Q: What does r²SCAN+D3(BJ)-ATM give for CdMg2Se4Zn (P3m1)?
A: The hole conductivity effective mass (directional harmonic mean) is 0.474 m0.

Task: estimate the r²SCAN+SOC result for a Zn substitutional on Al in AlGe7Hf4 (C2) (1 out of 4) (remark: doubtful: it includes the strain energy of another functional's geometry).
Answer: energy of substitution 0.36 eV

Q: What does EAM (force field) give for AgCu (P4/mmm)?
A: The minimum optical phonon frequency ω_min at the Γ point (imaginary modes negative) is 43.95 1/cm.

Q: What does HSE06 give for Cd4GaP7 (P1) (dopants on mutually distant sites)?
A: The calculated max. energy gap near EF is 0.451 eV, the calculated HOMO-LUMO gap is 0.451 eV and the energy of the pair relative to the two isolated defects is -0.329 eV.

Task: estimate the N12 result for a neutral La monovacancy in Al3CuGa4La2 (P-4m2) (30-atom supercell, referenced to the pure elements) (remark: doubtful: it includes the strain energy of another functional's geometry).
Answer: formation enthalpy 4.71 eV

Task: estimate the PBEsol result for neutral antisite As on the Ga sublattice (site 1 of 2) in ordered In0.5Ga0.5As (Pmm2) (24-atom supercell, referenced to the pure elements).
Answer: formation enthalpy 1.83 eV

Q: What does r2SCAN give for Ag2CrGaO4 (C2/m)?
A: The length of lattice vector a is 5.144 angstrom, the unit-cell parameter b is 2.988 angstrom and the c-axis lattice parameter is 12.42 angstrom.

Q: What does r²SCAN+SOC give for a (001)-oriented Au6MgZn5 surface (Immm) (film 13.1 angstroms in thickness) (remark: doubtful: it includes the strain energy of another functional's geometry)?
A: The surface energy γ is 0.97 J/m².

Task: estimate the HSE06 result for a Pt substitutional on Sb (site 1 of 2) in trigonal GeSb4Te7 (1 out of 16).
Answer: calculated HOMO-LUMO gap 0.000 eV, total spin moment per cell 1 μ_B and maximum site-projected spin moment 0.268 μ_B

Task: estimate the HSE06 result for a neutral O monovacancy (site 1 of 2) in FeO6Sn2Zn (R3) (40-site supercell).
Answer: density of states within about 0.4 eV of the Fermi energy 0.001 states/eV per atom, total spin moment per cell 16 μ_B and maximum site-projected spin moment 3.544 μ_B

Q: What does HSE06 give for GaS8Ti2V2 (Imm2) (remark: doubtful: the run may have ended in a false, metastable or unconverged electronic or spin state)?
A: The maximum site-projected spin moment is 0.425 μ_B.

Q: What does PBEsol give for a neutral Ga monovacancy (site 3 of 3) in ordered Ga0.5Al0.5As (Pm) (48-atom supercell, referenced to the pure elements)?
A: The formation enthalpy is 3.58 eV.

Task: estimate the r2SCAN result for BiCs2F6 (Fm-3m).
Answer: density of states within about 0.2 eV of the Fermi energy 0.547 states/eV per atom

Q: What does r²SCAN+SOC give for a Cd substitutional on Ge in Ge3Ti5 (P63/mcm) (1 out of 12)?
A: The density of states within about 0.4 eV of the Fermi energy is 0.690 states/eV per atom.

Task: estimate the r2SCAN result for Cu2P8SiSn3Zn2 (C2).
Answer: volume 20.8 Å3/atom

Task: estimate the HSE06 result for NiAgCuAl4 (Pm).
Answer: heat of formation -0.14 eV atom⁻¹

Q: What does r2SCAN give for Al7AsMn8 (Fd-3m) (dopants on mutually distant sites)?
A: The closest separation of the As atom pair is 5.268 angstrom.

Q: What does r²SCAN+SOC give for a (110)-oriented La2PdRu surface (Fm-3m) (film 5.0 angstroms in thickness) (remark: doubtful: it includes the strain energy of another functional's geometry)?
A: The surface energy γ is 0.69 J/m².

Q: What does HSE06 give for neutral antisite Hf on the Ir sublattice (site 2 of 4) in HfIr9Sc2 (P4/mmm) (24-site supercell)?
A: The density of states within about 0.4 eV of the Fermi energy is 0.591 states/eV per atom.

Q: What does PBEsol give for a neutral Hf vacancy in a sheet of HfZrS4 (24-atom cell)?
A: The ionization potential (IP) is 6.29 eV.

Q: What does BEEF-vdW give for a neutral Ag monovacancy (site 2 of 3) in Ag5Al (Cmmm) (silver-rich, 36 atoms/cell) (remark: doubtful: it includes the strain energy of another functional's geometry)?
A: The formation enthalpy is 0.47 eV.

Task: estimate the PBEsol result for Cl substituting for S (site 1 of 3) in Pb5SnS3Se3 (Pmm2) (1 in 12) (remark: doubtful).
Answer: energy of substitution -0.57 eV

Q: What does LAK give for B4CoNi2Pt (Pm)?
A: The density of states within about 0.4 eV of the Fermi energy is 0.431 states/eV per atom.

Q: What does HSE06 give for Sn substituting for In (site 2 of 2) in YSc3In2N6 (Pm) (1 in 4)?
A: The calculated max. energy gap near EF is 2.096 eV and the calculated HOMO-LUMO gap is 0.000 eV.